Task: estimate the r²SCAN result for the (Sb_Si + C_i) complex in diamond cubic Si [Fd-3m, cubic] (q = -1) (remark: such values missed their lab check; one k-point can split like atoms by about 0.3 eV; the frozen core may make Si's shifts 10 to 20% too large).
Answer: initial-state Si 2p binding-energy shift from the perfect crystal (mean over 2 atoms 3.6 Å from the defect's centre, the higher in value of 2 sorts there) 0.04 eV, initial-state Si 2p binding-energy shift from the perfect crystal (one atom 4.2 Å from the defect's centre) -0.38 eV, initial-state Si 2p binding-energy shift from the perfect crystal (mean over 2 atoms 4.5 Å from the defect's centre) -0.29 eV and initial-state Si 2p binding-energy shift from the perfect crystal (mean over 2 atoms 4.7 Å from the defect's centre) -0.45 eV